r2SCAN with HSE06 band edges run on C1 N4 Si2 (space group Aea2), point defect Ta_i (remark: further charges may be stable) finished: unpaired-electron count n_unp at a net charge of +4 = 1, unpaired-electron count n_unp at a net charge of +3 = 0.00, unpaired-electron count n_unp at a net charge of +2 = 1, unpaired-electron count n_unp at a net charge of +1 = 0.00, unpaired-electron count n_unp at a net charge of 0 = 1, unpaired-electron count n_unp at a net charge of -1 = 0.00
r2SCAN with HSE06 band edges run on Ba3 Bi2 O16 P4 (space group C2/c), point defect K_Ba, frac. coords [0.22, 0.06, 0.77], Wyckoff symbol 8f (remark: further charges may be stable) finished: unpaired-electron count n_unp at a net charge of 0 = 1, unpaired-electron count n_unp at a net charge of -1 = 0.00
r2SCAN with HSE06 band edges run on La2GaN3 (space group C2/c), N vacancy, site 4e at 0 0.6 0.25 (remark: further charges may be stable) finished: unpaired-electron count n_unp at a net charge of +3 = 0.00, unpaired-electron count n_unp at a net charge of +1 = 0.00, unpaired-electron count n_unp at a net charge of 0 = 1
r2SCAN+rVV10 with HSE06 band edges run on ordered Mg0.5Cd0.5Te (space group Cm), point defect Co_Mg, Wyckoff position 2a (0.25, 0, 0.75) finished: unpaired-electron count n_unp at a net charge of 0 = 3, unpaired-electron count n_unp at a net charge of -1 = 2